HSE06 run on wurtzite AlN, nearest-neighbor Ga_Al–B_Al pair, charge +1, spin 1/2, about C1 symmetry, nucleus: N with 4 Al at 1.87 to 1.90 Å, 2.9 Å from the atom with the most spin, the higher in isotropic coupling's size of 2 such finished: nitrogen-14 hyperfine interaction tensor eigenvalue closest to zero = 1.41 MHz, ¹⁴N HFC principal value A_ii (second largest in magnitude) = 1.42 MHz, largest-magnitude principal component of the nitrogen-14 hyperfine interaction = 8.09 MHz, core contribution to A_iso(¹⁴N) = -2.05 MHz